DFT results

r²SCAN gives Hf3ZnO [Cmcm] a ⟨ε_2^inter⟩ (800–2500 nm) of 23.
r²SCAN gives Sr2GaAl2 [C2/m, monoclinic] an electron occupation of the 4s subshell per gallium atom of 1.2, a barycentre of the filled part of the Ga 4s band referenced to the Fermi energy of -6.47 eV, an electron occupation of the 4p subshell per gallium atom of 2.8, a barycentre of the filled part of the Ga 4p band referenced to the Fermi energy of -1.92 eV, an electron occupation of the 3p subshell per aluminum atom of 2.6 and a barycentre of the filled part of the Al 3p band referenced to the Fermi energy of -1.67 eV.
r²SCAN gives ordered Ba0.5Sr0.5ZnIn [P-3m1, trigonal] a Ba-site V_zz of -3.48 ×10²¹ V/m², an EFG asymmetry parameter η at the Ba site of 0.00, an abs(C_Q) for Ba of 19.9 MHz, a position of the highest-frequency peak in the barium NQR spectrum of 9.93 MHz, a Sr-site V_zz of 3.10 ×10²¹ V/m² and an EFG asymmetry parameter η at the Sr site of 0.00.
r²SCAN predicts that CeClF3 [C2/m, monoclinic] has a computed energy band gap of 1.27 eV.
r²SCAN predicts that Am2Zr7O16 [R-3, rhombohedral] has a minimum zirconium–oxygen bond distance d_min of 2.05 Å and a minimum americium–oxygen bond distance d_min of 2.52 Å.
r2SCAN shifted to the HSE06 gap gives PbCeF6 [P2/c, monoclinic] a RI (long-wavelength limit) of 1.80, a high-frequency dielectric constant of 3.23, an index of refraction at 589 nm of 1.86, a long-wavelength refractive-index anisotropy of 0.070, a double refraction for 589 nm light of 0.090 and an Abbe number of 14.
r2SCAN+rVV10 gives C9H8ClCoN3O3 [Cc, monoclinic] an effective density of states in the valence band at 300 K of 1.8e+20 cm^-3, an energy separation to the next valence band of the same spin of 0.00 eV and a ΔE to VB top of opposite spin of 0.45 eV.
r2SCAN shifted to the HSE06 gap with spin–orbit coupling gives α-HC(NH2)2SnI3 [Amm2, orthorhombic] a computed absorption threshold measured from the band-gap energy of 0.13 eV, a photon energy hν at the 10 per micron onset of direct absorption of 1.72 eV, an absorption coefficient at 589 nm from direct transitions of 21 per μm and a photovoltaic efficiency limit of a 0.5 μm film from direct optical transitions of 22.6 %.